First-principles data

optPBE-vdW predicts that a chlorine atom occupying a selenium lattice site (Cl_Se) (3-fold site) in SrMo6Se8 (space group R-3) (1 in 16) (remark: doubtful: it includes the strain energy of another functional's geometry) has a substitution energy of -0.86 eV.
DFT (r2SCAN) gives a titanium atom occupying a zirconium lattice site (Ti_Zr) (site 3 of 3) in ordered Hf0.5Zr1.5CN (space group Pmm2) (1 in 12) a DOS within ~0.4 eV of E_F of 0.231 states/eV per atom.
PBEsol+DMFT gives the (100) surface of ScRh2Si (space group I4/mmm) (8.2 Å film) a largest long-lived d-shell local moment in the paramagnetic state of 0.048 Bohr magnetons, a largest instantaneous d-shell magnetic moment of 1.174 Bohr magnetons and a quasiparticle mass renormalisation of 1.062.
TM gives a lead atom occupying a niobium lattice site (Pb_Nb) (site 2 of 2) in monoclinic Nb6C5 (1 in 18) (remark: doubtful: it includes the strain energy of another functional's geometry) a substitution energy of 6.76 eV.
DFT (PBEsol) predicts that a neutral Au-on-V antisite in V2Pt9Au (space group P4/mmm) (24-atom cell) has a DOS within ~0.4 eV of E_F of 1.001 states/eV per atom, a M_tot per cell of 0.000 Bohr magnetons and a largest local magnetic moment (spin contribution) of 0.000 Bohr magnetons.
optB88-vdW predicts that the (010) surface of V5Ge (space group Cmmm) (6.1 Å film) (remark: doubtful: it includes the strain energy of another functional's geometry) has a surface formation energy of 3.12 J/m².
r2SCAN+D3(BJ) predicts that the neutral tellurium self-interstitial (Te_i) in TiSn3S4Te4 (space group C2/m) (36-atom cell, from the pure elements) has a formation energy of 1.40 eV.
DFT (r2SCAN) gives LaRh2CoGa4 (space group R-3m) a length of lattice vector a of 4.174 Å, a lattice parameter c of 26.73 Å, a ρ of 8.431 g/cm3, a mean nearest-neighbor separation of 2.579 Å and a shortest nearest-neighbor distance of 2.462 Å.
In experiments on undoped BN (zincblende, F-43m), the band gap is 6.4 eV (300 K). DFT (LDA) predicts that Co substituting for B in BN (space group F-43m) (12.5% Co) has a theoretical maximum bandgap in the neighbourhood of the Fermi energy of 2.661 eV and a theoretical highest occupied to lowest unoccupied eigenvalue gap of 0.000 eV.
PBEsol+D3 predicts that the (11-20) face of Ga2Al2NP3 (space group P3m1) (3.7 Å film) (remark: doubtful: it includes the strain energy of another functional's geometry) has a surface formation energy of 0.71 J/m².
rVV10 predicts that a free-standing 2D crystal of MoTe2 (molybdenum ditelluride) (space group P-6m2) (4 layers) has a hole effective mass m_h* harmonically averaged over directions of 2.223 mₑ.
optB86b-vdW gives the (100) surface of Pb3SSeTe (space group C2/m) (19.5 Å film) (remark: doubtful: it includes the strain energy of another functional's geometry) a surface formation energy of 0.54 J/m².
hybrid DFT (HSE06) predicts that Rb2OsO4 (space group I-42m) has a length of lattice vector a of 6.593 Å, a lattice parameter c of 8.321 Å, a ρ of 3.905 g/cm3, a mean nearest-neighbor separation of 2.084 Å and an average distance between Rb and its 4 nearest neighbours of 2.848 Å.
N12 predicts that neutral antisite tungsten on the copper sublattice (W_Cu) in WPt2Cu (space group P4/mmm) (32-atom cell) has a DOS within ~0.4 eV of E_F of 0.558 states/eV per atom.
hybrid DFT (HSE06) gives a (110) film of PbO2 (about 9 Å thick, with Se for the outermost O) a theoretical minimum vertical band gap of 1.388 eV.
vdW-DF-cx gives the (110) face of Ta3W2Mo (space group P4/mmm) (6.8 Å film) a DOS within ~0.2 eV of E_F of 0.981 states/eV per atom.